compound; space group; case; method; remark; result
YAM (yttrium aluminum monoclinic); -; magnesium dopant on an aluminum site, site 4e at 0.35 0.68 0.89; r2SCAN with HSE06 band edges; -; "number of unpaired electrons (q = +1) 0.00; number of unpaired electrons (q = 0) 1; number of unpaired electrons (q = -1) 0.00"
Ba2InO3F; P4/nmm; O vacancy, site 4f at 0.75 0.25 0.26, in the growth that favours it most; r2SCAN with HSE06 band edges; further charges may be stable; formation energy for EF in the middle of the band gap 0.85 eV
TiO(SO4); C2/c; neutral S vacancy, S-rich; r2SCAN; -; defect formation enthalpy ΔHf 8.6 eV
anti-CdI2-type tantalum hemicarbide(10-10) surface; -; Ta termination above C; r2SCAN; -; work function Φ 3.7 eV
Nb2CaO4; Pbcm, orthorhombic; nitrogen dopant on an oxygen site, site 8e at 0.01 0.14 0.5; HSE06; -; "acceptor ionization energy (0/1-) 0.07 eV; Ec − ε(0/1-) 2.00 eV"
alpha-silver gallium oxide; -; vacant gallium site, in equilibrium with the phases into which the crystal would decompose; r2SCAN with HSE06 band edges; -; formation energy for EF in the middle of the band gap 4.84 eV
stannite-type CFTSe; -; -; r2SCAN; -; volume 23 Å³ per atom
sodium trihydrogen selenite (NaH3Se2O6); P21/c, monoclinic; (011) surface, H termination above Se, O, O and H, from the bulk band edges; HSE06; -; ionization potential (IP) 7.5 eV
LaCrTeO6; P-31c; (10-10) surface, ending in Cr (out of CrTe) over half a plane of O, half a plane of O, Te (out of CrTe) and La2O4, from the bulk band edges; r2SCAN+U; -; CBM depth below vacuum 2.6 eV
PdNiBa4; C2/c, monoclinic; -; r2SCAN+rVV10; -; "Js 0.017 T; spin polarization at the Fermi level -3 %"
cubic perovskite cesium cadmium fluoride(110) surface; Pm-3m, cubic; a half layer of F termination above CsCdF; r2SCAN; -; specific surface energy 0.6 J/m^2
Hf2PtAl3; R-3m; (01-12) surface, ending in half a plane of Al over Hf; r2SCAN; -; vertical relaxation of surface aluminum (negative towards the centre of the slab) -0.04 Å